Simulation summary

trigonal Ni<sub>7</sub>AuSn<sub>8</sub> intermetallic (P-3m1, No. 164) by GGA-PBEsol → lowest optical phonon at the zone centre (negative if imaginary) 57.27 cm⁻¹
orthorhombic ScHfYTi<sub>5</sub> intermetallic (Amm2, No. 38) by MACE-MPA-0 (machine-learned potential) → lowest optical phonon at the zone centre (negative if imaginary) 68.10 cm⁻¹
tetragonal Ti<sub>5</sub>Pt<sub>4</sub>Al intermetallic (P4/mmm, No. 123) by GGA-PBEsol → lowest optical phonon at the zone centre (negative if imaginary) 51.51 cm⁻¹
tetragonal Pt<sub>4</sub>PdNi<sub>5</sub> intermetallic (P4/mmm, No. 123) by GGA-PBEsol → lowest optical phonon at the zone centre (negative if imaginary) 49.70 cm⁻¹